Simulation summary

According to r2SCAN+rVV10, Na2Ti3Br8 in R-3m has a magnetic moment per atom of 0.15 μ_B/atom.
At the DFT-r2SCAN level, Rb2TiSi3O9 in P6_3/m, No. 176 shows a magnetic moment per atom of 0.00 μ_B/atom.
At the DFT-PBE level, Cs4NaI3 in Pm-3m, No. 221 shows a magnetic moment per atom of 0.00 μ_B/atom.
According to DFT-HSE06, Ac3GaO6 in P21/c has a magnetic moment per atom of 0.00 μ_B/atom.
According to r2SCAN+rVV10, AgHgNiCl6 in Pc has a magnetic moment per atom of 0.11 μ_B/atom.
At the DFT-PBE level, KLi2Bi in Pmmn, No. 59 shows a magnetic moment per atom of 0.00 μ_B/atom.
According to DFT-r2SCAN, LiMnF3 in Fddd has a magnetic moment per atom of 0.00 μ_B/atom.
According to DFT-r2SCAN, Ca2PbIrO6 in P2_1, No. 4 has a magnetic moment per atom of 0.00 μ_B/atom.
According to r2SCAN+rVV10, ScSn2NbO6 in Pc, No. 7 has a magnetic moment per atom of 0.00 μ_B/atom.
According to r2SCAN+rVV10, Cu2TiCl6 in R-3, No. 148 has a magnetic moment per atom of 0.00 μ_B/atom.
According to DFT-r2SCAN, Zr5AlSb3 in P63/mcm has a magnetic moment per atom of 0.00 μ_B/atom.
At the r2SCAN+rVV10 level, ThCoGeH2 in P-6m2, No. 187 shows a magnetic moment per atom of 0.00 μ_B/atom.
According to r2SCAN+rVV10, NaSbSe2 in R-3m, No. 166 has a magnetic moment per atom of 0.00 μ_B/atom.
According to DFT-PBE, LiZrCoSn in F-43m, No. 216 has a magnetic moment per atom of 0.00 μ_B/atom.
At the DFT-r2SCAN level, Ba3Dy4O9 in R32, No. 155 (remark: 4f moments left out) shows a magnetic moment per atom of 0.00 μ_B/atom.
According to DFT-PBE, Cs5GdO4 in C2, No. 5 has a magnetic moment per atom of 0.70 μ_B/atom.